First-principles data

We ran r2SCAN meta-GGA on RbGaH4 (space group F-43m) (+1% biaxial strain in the (111) plane, other dimensions held) and found that its average nearest-neighbor distance is 1.844 Å, its shortest Rb–X distance (X in the first shell) is 3.152 Å and its distance from Rb to its farthest first-shell neighbor is 3.169 Å. We ran r2SCAN meta-GGA on Rh2PdAuNi4Ge4 (space group I4mm) (+1.6% biaxial strain in the (001) plane, other dimensions held) and found that its average nearest-neighbor distance is 2.402 Å, its shortest Ge–X distance (X in the first shell) is 2.360 Å and its distance from Ge to its farthest first-shell neighbor is 2.695 Å. When CdHgMn2Te4 (space group P3m1) (on the lattice of CdHgZn2Te4) is calculated with HSE06 hybrid DFT, the average nearest-neighbor distance is 2.744 Å and the average distance from the Mn site to its 4 nearest neighbors is 2.728 Å. We ran r2SCAN meta-GGA on RbIBr2 (space group P63/mmc) (on the lattice of KIBr2) and found that its average nearest-neighbor distance is 2.860 Å and its average distance from the Rb site to its 6 nearest neighbors is 3.331 Å. We ran r2SCAN+rVV10 on SnIn4Te7 (space group P-3m1) (on the lattice of SnSb4Te7) and found that its average nearest-neighbor distance is 2.967 Å and its average distance from the In site to its 6 nearest neighbors is 3.042 Å. We ran HSE06 hybrid DFT on B₂AsN (space group P4̄m2) (+1.5% equibiaxial strain in (001), other strain components zero) and found that its average nearest-neighbor distance is 1.792 Å, its shortest B–X distance (X in the first shell) is 1.728 Å and its distance from B to its farthest first-shell neighbor is 1.728 Å. We ran r2SCAN meta-GGA on Na2SrGeCl6 (space group R3) (on the lattice of Ag2SrGeCl6) and found that its average nearest-neighbor distance is 2.708 Å and its average distance from the Na site to its 6 nearest neighbors is 2.791 Å. When KRhSe2 (space group R-3m) (on the lattice of RbRhSe2) is calculated with r2SCAN meta-GGA, the average nearest-neighbor distance is 2.749 Å and the average distance from the K site to its 6 nearest neighbors is 3.336 Å. When TiF (titanium monofluoride) (space group R3̄m) (+2% equibiaxial strain in (0001), other strain components zero) is calculated with r2SCAN+D3(BJ), the average nearest-neighbor distance is 2.108 Å, the shortest F–X distance (X in the first shell) is 2.108 Å and the distance from F to its farthest first-shell neighbor is 2.108 Å. We ran r2SCAN meta-GGA on K₂ZnMgF₆ (space group Fm3̄m) (constrained to the MgZnTl₂F₆ lattice) and found that its average nearest-neighbor distance is 2.208 Å and its average distance from the K site to its 12 nearest neighbors is 2.899 Å. When hexagonal close-packed lithium is calculated with DFT (PBEsol) (remark: doubtful: the k-mesh, or the interpolation on it, may be too coarse), the average nearest-neighbor distance is 3.026 Å, the cell parameter a is 3.026 Å and the unit-cell parameter c is 5.066 Å. Measurements on it find a = 3.09 Å (hcp, 78 K). When Sn₂Si₃Ge₅ (space group R3m) (sheared by +0.75% between the [0001] and [11̄00] axes) is calculated with r2SCAN meta-GGA, the average nearest-neighbor distance is 2.443 Å, the shortest Ge–X distance (X in the first shell) is 2.386 Å and the distance from Ge to its farthest first-shell neighbor is 2.650 Å. We ran DFT (PBEsol) on MgTl (space group Pm-3m) (on the lattice of LiTl) and found that its average nearest-neighbor distance is 2.960 Å and its average distance from the Mg site to its 8 nearest neighbors is 2.960 Å. We ran r2SCAN meta-GGA on CuNb₇ (space group P4/mmm) (constrained to the Nb₇Au lattice) and found that its average nearest-neighbor distance is 2.854 Å and its average distance from the Cu site to its 14 nearest neighbors is 3.043 Å. We ran r2SCAN meta-GGA on rhombohedral aluminum carbide (space group R3̄m) (sheared by +3.38% between the [11̄00] and [0001] axes) and found that its average nearest-neighbor distance is 1.958 Å, its shortest Al–X distance (X in the first shell) is 1.915 Å and its distance from Al to its farthest first-shell neighbor is 2.160 Å. When ZnAs₂ (zinc diarsenide) (space group Pna2₁) (constrained to the ZnP₂ lattice) is calculated with HSE06 hybrid DFT, the average nearest-neighbor distance is 2.308 Å and the average distance from the As site to its 4 nearest neighbors is 2.334 Å.